Simulation summary

gaseous Si(NH2)(OMe), name: amido(methoxo)silicon
functional: ωB97M-V//ωB97X-D3(BJ)
remark: not checked against measurements
ionization energy without geometry relaxation: 8.93 eV
adiabatic ionisation energy: 8.39 eV

gaseous Zr(NEt2), name: (diethylamido)zirconium
functional: B2GP-PLYP-D3(BJ)//ωB97X-D3(BJ)
remark: not checked against measurements; a ground state's spin is unsure
ionization energy without geometry relaxation: 5.59 eV
adiabatic ionization energy (AIE) including structural rearrangement of the cation: 5.45 eV
EA_vert: 0.21 eV

gaseous Bi(OtBu)3, name: tris(tert-butoxo)bismuth
functional: PBE0-D3(BJ)//ωB97X-D3(BJ)
remark: not checked against measurements
ionization energy without geometry relaxation: 8.36 eV
adiabatic ionisation energy: 8.09 eV
adiabatic electron affinity EA_ad: 0.84 eV
anion vertical electron detachment energy (VEDE): 2.25 eV

gaseous Hf(NMe2)3(NEtMe), name: tris(dimethylamido)(ethylmethylamido)hafnium
functional: B2GP-PLYP-D3(BJ)//ωB97X-D3(BJ)
remark: not checked against measurements
ionization energy without geometry relaxation: 7.47 eV
adiabatic ionisation energy: 6.86 eV

gaseous RuCl2(OH), name: dichloro(hydroxo)ruthenium
functional: ωB97M-V//ωB97X-D3(BJ)
remark: not checked against measurements; a ground state's spin is unsure
ionization energy without geometry relaxation: 9.73 eV
adiabatic ionisation energy: 9.28 eV
EA_vert: 2.65 eV
adiabatic electron affinity EA_ad: 3.10 eV

gaseous SiF3Br, name: bromotrifluorosilane
functional: PBE0-D3(BJ)//ωB97X-D3(BJ)
ionization energy without geometry relaxation: 12.04 eV
adiabatic ionisation energy: 11.49 eV

gaseous AgF2, name: silver difluoride
functional: B2GP-PLYP-D3(BJ)//ωB97X-D3(BJ)
ionization energy without geometry relaxation: 12.86 eV

gaseous SiF2(OtBu), name: (tert-butoxo)difluorosilicon
functional: ωB97M-V//ωB97X-D3(BJ)
remark: not checked against measurements
ionization energy without geometry relaxation: 8.85 eV
adiabatic ionisation energy: 7.32 eV
EA_vert: 1.14 eV
adiabatic electron affinity EA_ad: 2.11 eV
anion vertical electron detachment energy (VEDE): 2.97 eV

gaseous Si(iBu)Cl3, name: trichloro(isobutyl)silane
functional: ωB97M-V//ωB97X-D3(BJ)
remark: not checked against measurements
ionization energy without geometry relaxation: 10.83 eV
adiabatic ionisation energy: 9.92 eV
anion vertical electron detachment energy (VEDE): 2.44 eV

gaseous CoBr3, name: cobalt tribromide
functional: CCSD(T)//ωB97X-D3(BJ)
remark: not checked against measurements
ionization energy without geometry relaxation: 10.32 eV
adiabatic ionization energy (AIE) including structural rearrangement of the cation: 9.82 eV
adiabatic electron affinity EA_ad: 4.40 eV

gaseous SnCl2(NH2), name: amidodichlorotin
functional: ωB97M-V//ωB97X-D3(BJ)
remark: not checked against measurements
ionization energy without geometry relaxation: 8.91 eV
adiabatic ionisation energy: 8.00 eV
EA_vert: 2.58 eV
adiabatic electron affinity EA_ad: 3.41 eV
anion vertical electron detachment energy (VEDE): 4.10 eV

gaseous ZnCl2(SMe2), name: dichloro(dimethyl sulfide)zinc
functional: ωB97M-V//ωB97X-D3(BJ)
remark: not checked against measurements
ionization energy without geometry relaxation: 9.96 eV
adiabatic IE to a weakly bound cationic complex of fragments: 8.96 eV
adiabatic electron affinity EA_ad: 0.64 eV
anion vertical electron detachment energy (VEDE): 1.84 eV